Calculated properties

At the r²SCAN+rVV10 level, SiH3(NEt2) adsorbed on bare anatase TiO2(101) (non-dissociative adsorption, θ = 0.86 nm⁻²) shows a deformation energy of the surface of 0.29 eV, a deformation energy of the adsorbate of 0.37 eV, an interaction energy of the deformed adsorbate and surface of -1.68 eV and a nonlocal dispersion term of the adsorption energy of -0.51 eV.

At the HSE06 on r²SCAN geometries level, the P63mc phase of ZnO incorporating 2.6×10²¹ La atoms per cm³ in place of 6.25% of its Zn atoms (periodically repeated neutral dopants, lattice constants fixed at the undoped r2SCAN values, no SOC) (remark: this method missed its lab check) shows a calculated change in the band gap on doping (between the host-like band edges) of -0.210 eV.

According to LAK on r²SCAN geometries, an O atom (bonded to 1 In and 3 Zn; 3.99 Å from the defect) at an O vacancy holding two H (charge +2; as one H on metal and a hydroxyl; the missing O was bonded to 1 In and 2 Zn; nearest metals Zn at 1.9 Å, In at 2.2 Å, Zn at 2.4 Å, In at 3.1 Å and Zn at 3.6 Å) in amorphous indium gallium zinc oxide with an atomic ratio of In:Ga:Zn = 2:1:3 (remark: such values missed their lab check; a learned potential made the glass; the sign means little, as η is near 1) has a quadrupole coupling C_Q of ¹⁷O of -1.54 MHz.

According to optB88-vdW//rev-vdW-DF2, the reaction RuOF4(g) + 2 N2H4(g) → Ru(s) + NHNH(g) + N2(g) + H2O(g) + 4 HF(g) (remark: this method missed its lab check, putting depositions too far uphill) has an electronic reaction energy of -3.41 eV, a reaction free energy with each gas at 1 bar (200 °C) of -6.40 eV, a reaction free energy with each gas at 1 bar (300 °C) of -6.95 eV and a reaction free energy with each gas at 1 bar (400 °C) of -7.50 eV.

According to r2SCAN, a Ga atom (bonded to 4 O; 3.45 Å from the defect) at interstitial H (charge -1; as H on metal; nearest metals Ga at 1.6 Å, Zn at 2.6 Å, Zn at 2.9 Å, Zn at 3.0 Å and Zn at 3.0 Å) in amorphous In-Ga-Zn oxide (In:Ga:Zn = 1:1:4) (remark: such values missed their lab check; a learned potential made the glass; usually not the lowest form at this charge) has a quadrupole coupling C_Q of ⁷¹Ga of -9.3 MHz and a field-gradient asymmetry η of 0.60.

According to r²SCAN+rVV10, a single Cu adatom on the Cu_0.75Ga_0.25 surface alloy on Cu(111) (alloyed in the top layer only) (remark: this method missed its lab check on metal adatoms; the added element's arrangement is assumed) has an adsorption energy from the free atom (negative if bound) of -3.044 eV.

At the B2GP-PLYP-D3(BJ)//ωB97X-D3(BJ) level, the gas-phase dissociation WOCl4(NCMe) → WOCl3(NCMe) + Cl (NCMe: acetonitrile) (remark: not checked against measurements) shows a bond dissociation energy at 0 K of 2.66 eV.

According to r²SCAN+rVV10, Cl-covered AlN(101̄0) at a coverage of 13.0 Cl atoms/nm², starting from the clean surface (lateral cell area of 0.93 nm²) (remark: a rebuilt layer, which a real surface needn't reach; from a provisional projection) has a mean ICOHP of the intact back bonds to N before the modification (lifted surface Al bonded to 3 Cl of the added atoms) of -7.38 eV and a mean ICOHP of the intact back bonds to N after the modification (lifted surface Al bonded to 3 Cl of the added atoms) of -6.04 eV.

At the r²SCAN+rVV10 level, the etch step (*Si)2(*SiF)SiF + HF(g) → (*Si)(*SiF)SiF2 + *SiH (HF breaking the Si-Si back bond) on F-terminated Si(100)-(2×1), one F per dimer atom (lateral cell area of 1.18 nm²) (remark: not checked against measurements) shows an adsorption energy before reaction (negative if bound) of -0.42 eV and a reaction energy (from the separated reactants to the product) of -0.83 eV.

According to r2SCAN, an O atom (bonded to 2 In and 1 Zn; 2.82 Å from the defect) at an O vacancy (charge 0; the missing O was bonded to 4 Zn; nearest metals Zn at 1.5 Å, Zn at 1.9 Å, Zn at 2.2 Å, Zn at 2.3 Å and Zn at 3.3 Å) in amorphous In-Zn oxide (In:Zn = 1:3) (remark: such values missed their lab check; a learned potential made the glass; includes a lasting rearrangement of the glass) has a quadrupole coupling C_Q of ¹⁷O of 3.85 MHz and a field-gradient asymmetry η of 0.54.

At the r²SCAN+rVV10 level, the reaction OH* + MeSO3H → O3SMe* + H2O (surface group's replacement) on SiO₂(101) surface (α-cristobalite) bearing 4.9 OH/nm² as single silanols (1.63 nm² slab cell) (remark: not checked against measurements) shows an adsorption energy before reaction (negative if bound) of -1.03 eV, a reaction energy (from the separated reactants to the separated products) of -0.27 eV, a reaction energy (from the separated reactants to the separated products, at the best site found) of -0.33 eV, a reaction energy (from the separated reactants to the adsorbed products, before desorption) of -0.83 eV and a desorption energy of the gaseous product of 0.55 eV.

According to LDA on r²SCAN geometries, glide by [11̄0] on the (112) slip plane of NbAs (I4₁md) (slip between atomic layers separated by 1.89 Å) (remark: not checked against measurements) has a unstable stacking fault energy (relaxed only along the normal) of 2518 mJ/m².

According to LAK on r²SCAN geometries, an O atom (neighbours Ga at 1.85 Å (which has 4 O), Ga at 1.86 Å (3 O), In at 2.15 Å (5 O); 3.1 Å from the defect) at an O vacancy holding one H (charge 0; as H on metal; the missing O was bonded to 3 Ga; nearest metals Ga at 1.7 Å, Ga at 2.0 Å, Ga at 2.1 Å, Ga at 3.4 Å and Ga at 3.6 Å) in amorphous indium gallium zinc oxide with an atomic ratio of In:Ga:Zn = 1:3:2 (remark: a learned potential made the glass; this form is never the stable one in HSE06) has a net s spin on the atom (in its PAW sphere) of 0.008 electrons and a net p spin on the atom (in its PAW sphere) of 0.112 electrons.

At the r2SCAN level, a Ga atom (bonded to 5 O; to 4 O without the defect; 2.55 Å from the defect) at interstitial H (charge -1; as a hydroxyl; nearest metals Ga at 2.6 Å, Zn at 2.6 Å, Ga at 2.7 Å, Zn at 2.7 Å and In at 3.0 Å) in a-InGaZnO₄ (cooling rate 270 K/ps) (remark: such values missed their lab check; a learned potential made the glass; it may ionize in a larger cell; metals trap two of the electrons, and in HSE06 such forms are almost never as stable as charge +1; includes a lasting rearrangement of the glass; the sign means little, as η is near 1) shows a quadrupole coupling C_Q of ⁷¹Ga of -11.3 MHz and a field-gradient asymmetry η of 0.99.

According to CCSD(T)//ωB97X-D3(BJ), CF₂Br⁺ formation from gas-phase CF₂BrI (e⁻ + CF₂BrI → CF₂Br⁺ + I + 2e⁻) has a thermochemical threshold energy at 0 K of 10.40 eV.

At the HSE06-D3(BJ)//r²SCAN+rVV10 level, the reaction O-Zr(C5H5)(NMe2)2* + H2O → O-Zr(C5H5)(NMe2)(OH)* + HNMe2 (co-reactant's ligand exchange; following O-H* + ZrCp(NMe2)3 → O-Zr(C5H5)(NMe2)2* + HNMe2; the grafted Zr is bonded to two O of the surface) on monoclinic ZrO₂(1̄11) with a bridging hydroxyl coverage of 4.5 OH/nm² (1.33 nm² slab cell) (remark: not checked against measurements; includes a rearrangement after desorption) shows a desorption energy of the gaseous product of -0.85 eV.

According to LAK ΔSCF on r²SCAN geometries, an O atom (neighbours Ga at 1.92 Å (which has 6 O), In at 2.01 Å (5 O), In at 2.06 Å (4 O); 3.33 Å from the defect) at an O vacancy holding one H (charge -1; as H on metal; the missing O was bonded to 3 In and 1 Zn; nearest metals Zn at 1.9 Å, In at 2.2 Å, In at 2.2 Å, In at 2.8 Å and Zn at 3.5 Å) in amorphous indium gallium zinc oxide with an atomic ratio of In:Ga:Zn = 2:1:1 (remark: not checked against measurements; a learned potential made the glass; it may ionize in a larger cell; metals trap two of the electrons, and in HSE06 such forms are almost never as stable as charge +1; without the cell's charged background, about 0.2 eV higher per unit of positive charge) has a core-level O 1s binding-energy shift (relative to its element's mean in the defect-free film) of -0.12 eV.

At the CCSD(T)//PBE0-D3(BJ) level, the gas-phase reaction NBr → N + Br (remark: not checked against measurements) shows a bond dissociation enthalpy at 298 K of 195.5 kJ/mol.

At the PBEsol level, randomly located hydrogen interstitial defects (H_i) in Al₃Sc (Pm3̄m) (5.8 per 100 host lattice sites, initially placed at the site picked by a machine-learned interatomic potential) (remark: the interstitials may not be on their most stable site) shows a typical distance from H to the nearest H of 3.64 Å, a typical distance from H to the nearest Sc of 1.92 Å, a typical distance from H to the nearest Al of 1.84 Å, a typical distance from Sc to the nearest Sc of 4.07 Å, a typical distance from Sc to the nearest Al of 2.86 Å and a typical distance from Al to the nearest Al of 2.83 Å.

At the r²SCAN+rVV10 level, the reaction C=C + H2O → C(OH)-CH of one molecule with one C=C bond in hydrogenated a-C containing 36 atom % H (C₉₆H₅₄ supercell) (at one 1.35 Å bond picked for a low transition state, with the attacked C bonded to 3 C, and the double bond's other C to 3 C at angles of 109° and 115° to the bond, before the molecule comes) (remark: the glass is a bond-switching model) shows a Bader charge of the attacked C of 0.01 e and a Bader charge of the double bond's other C of -0.12 e.

At the PBE0-D3(BJ)/SMD//B3LYP-D4 level, the aqueous-phase reaction Si(GeH₃)₂(OH)-SiH₃ + F⁻ (Si–Si cleavage, SiGe cluster model) (associative pathway, 3 additional explicit waters, etchant concentration 1 mol/L) (remark: this method missed its lab check) shows a Gibbs energy barrier at 25 °C (largest rise from the reactants or any minimum reached first) of 76.7 kJ/mol and a log10 of the Eyring rate per bond in s⁻¹ (25 °C, 1 mol/L of etchant) of -0.6.

At the optB88-vdW//r²SCAN+rVV10 level, the reaction Mo(NtBu)2(NMe2)2 → Mo(NtBu)(NMe2)2* + NtBu* (Mo(NtBu)2(NMe2)2 = bis(tert-butylimido)bis(dimethylamido)molybdenum) on bare W(110) surface (lateral cell area: 1.48 nm²) (remark: not checked against measurements; other bonds change too) shows a reaction energy (from the separated reactants to the adsorbed products) of -6.00 eV.

At the r²SCAN+rVV10 level, a freestanding Hf₀.₅Zr₀.₅O₂ membrane with (001) faces and 6 cation layers, derived from the tetragonal P42/nmc polymorph (indexed with a = 3.6 Å, b = 3.6 Å, c = 5.2 Å, alternating Hf/Zr layers, coverage of 1 H₂O per 26 Å² surface cell on each side) (remark: not checked against measurements; the film left that phase as it relaxed, and what it became depends on the search; sensitive to the arrangement of H) shows a mean bond length in cation layer 1 (counted from the face with the higher vacuum level) of 2.110 Å, a mean bond length in cation layer 2 (counted from the face with the higher vacuum level) of 2.134 Å, a mean bond length in cation layer 3 (counted from the face with the higher vacuum level) of 2.139 Å, a mean bond length in cation layer 4 (counted from the face with the higher vacuum level) of 2.139 Å, a mean bond length in cation layer 5 (counted from the face with the higher vacuum level) of 2.135 Å and a mean bond length in cation layer 6 (counted from the face with the higher vacuum level) of 2.114 Å.

According to r²SCAN+rVV10, the reaction [C5HF6O2]* + MoO2Cl2 → Cl* + [C5HF6O2]MoO2Cl* at a full inhibitor layer of hexafluoroacetylacetone (enol) (bound by Hhfac → C5HO2F6* + ½ H2; 2.8 per nm²) on TiN(100) (clean surface) (lateral cell area: 1.78 nm²) (remark: its electronic state is in doubt) has a Bader charge of the reacting Ti atom at the transition state of 1.97 e, a Bader charge of the reacting O atom at the transition state of -1.20 e, a Bader charge of the reacting Mo atom at the transition state of 2.47 e and a Bader charge of the reacting Cl atom at the transition state of -0.62 e.